DFT results

Cu₂CeSrO₄ [C2/m, No. 12]; r²SCAN+U; density: 5.05 g/cm³; energy above competing phases: 27 meV/atom
IrNb₆Li [Pm3̄, No. 200]; r²SCAN; density: 9.24 g/cm³; energy above competing phases: 156 meV/atom; cohesive energy: 6.00 eV/atom; states at Fermi level: 0.66 per eV per atom
GaCdAsS [Pmn2₁, No. 31]; r²SCAN+rVV10; bulk modulus: 68 GPa
Al₂Be₂CSeS₂ [P4̄m2, No. 115]; r²SCAN; volume: 15.4 Å³/atom
Zn₃Pt (211) surface [Pm3̄m, No. 221]; r²SCAN; surface energy: 1.13 J/m2
SnMnCu₂O₄ [P2/m, No. 10]; HSE06; theoretical least direct gap: 1.66 eV
V₂TiO₆ [C2/m, No. 12]; r²SCAN+U (remark: without LO-TO splitting); top optical phonon: 899 cm-1
VSe (vanadium monoselenide) [P6₃/mmc, No. 194]; r²SCAN; net moment: 0.00 μB/atom
Sn₃Te₂Se [Pnma, No. 62], temperature: 300; Boltzmann equation in r²SCAN+rVV10; mean lattice thermal conductivity at 300 K by the Boltzmann equation in r2SCAN: 0.98 W/(m K); lattice thermal conductivity in its worst direction at 300 K by the Boltzmann equation in r2SCAN: 0.56 W/(m K); ratio of the best direction's lattice thermal conductivity to the worst's at 300 K by the Boltzmann equation in r2SCAN: 2.91; mean width of the phonons, as a share of their frequency, at 300 K by the Boltzmann equation in r2SCAN: 2.17 %; share of the lattice thermal conductivity that is tunnelling between modes at 300 K by the Boltzmann equation in r2SCAN: 12.91 %
GaInTeSe [P6₃mc, No. 186]; HSEsol; energy of formation: -0.52 eV/atom
Al₃Tb₅ [P6₃/mcm, No. 193]; PBEsol (remark: 4f moments left out); net moment: 0.00 μB/atom
LiBaO [P4/nmm]; r²SCAN; least plasma energy over polarisations: 1.02 eV; ratio of the second-greatest to the greatest of the three principal plasma energies: 1; share of sunlight that a flat surface absorbs: 65 %; transmittance of daylight through a film 10 nm thick: 81 %; plasmonic quality −ε1/ε2 at 633 nm: 0.00; reflectance at 633 nm: 10 %
rock salt zirconium nitride [Fm3̄m, No. 225], spin-orbit: if heavy; phonons alone in r²SCAN, at 300 K; phonon-limited resistivity at 300 K in r2SCAN, with any correction for spin-orbit coupling: 14.20 μΩ cm; mean free path of electrons at 300 K in r2SCAN, with any correction for spin-orbit coupling: 4.8 nm
tetragonal barium titanate; r²SCAN+rVV10; density: 6.05 g/cm³; energy above competing phases: -47 meV/atom; cohesive energy: 6.63 eV/atom; vs measured: density 6.06 g/cm³ (tetragonal, single crystal, 299 K)
Al₄GeSiTe₂ [I4̄2m, No. 121]; r²SCAN+rVV10; volume: 26.3 Å³/atom
HgGaAlSiAs4 [P-421m]; HSE06; net moment: 0.00 μB/atom